First-principles data

AM05 predicts that the neutral H interstitial (H(i)) in monoclinic AlGaN2 (aluminum gallium nitride) (Cm, #8) (under -1% of biaxial strain in the (11-20) plane, 32-atom cell, from the pure elements) (remark: doubtful: it includes the strain energy of another functional's geometry) has an E_form of 3.25 eV.
TPSS predicts that neutral interstitial B (B(i)) in monoclinic Na3BN2 (P2_1/c, #14) (24-atom cell, from the pure elements) (remark: doubtful: it includes the strain energy of another functional's geometry) has an E_form of 2.83 eV.
LDA predicts that Al incorporated on the Si sublattice (AlSi) (site 2 of 2) in tetragonal HfZrSi2O8 (I-4m2, #119) (1 in 6) (remark: doubtful: it includes the strain energy of another functional's geometry) has an energy of substitution of 2.90 eV.
r2SCAN+rVV10 predicts that the (010) surface plane of monoclinic ZnCd2Hg3S3Te3 (Cm, #8) (6.5 Å film) has an EA of 4.33 eV.
PW91 predicts that SnSi2Ge (P3m1) (remark: doubtful: it includes the strain energy of another functional's geometry) has an enthalpy of formation of 0.14 eV per atom.
revPBE+D3(BJ) gives the (100) surface of InGa2Al2As5 (I-4m2) (6.1 Å film) a VBM depth below vacuum of 4.75 eV.
PBE predicts that the (100) surface plane of orthorhombic WTaSi4 (tungsten tantalum silicide) (Cmmm, #65) (4.6 Å film) has a work function Φ of 4.44 eV.
PBEsol gives Zn incorporated on the Al sublattice (ZnAl) in beta-AlNi (1 in 16) a near-Fermi-level density of states (DOS, window half-width ≈ 0.4 eV) of 0.455 states/eV per atom.
LDA predicts that the (0001) surface plane of hcp cesium (8.8 Å film) has a near-Fermi-level density of states (DOS, window half-width ≈ 0.2 eV) of 1.018 states/eV per atom.
PBE gives NiPt3GeSi3 (Pm) a mean atomic volume of 15.0 Å³ per atom.
PBEsol predicts that B incorporated on the C sublattice (BC) (site 3 of 3) in rhombohedral Ti8C5 (titanium carbide) (R-3m, #166) (1 in 10) has an energy of substitution of 1.30 eV.
r2SCAN gives Zn substituting for Si (site 1 of 4) in Ti3IrSi4 (Pm) (1 in 16) a near-Fermi-level density of states (DOS, window half-width ≈ 0.4 eV) of 0.493 states/eV per atom.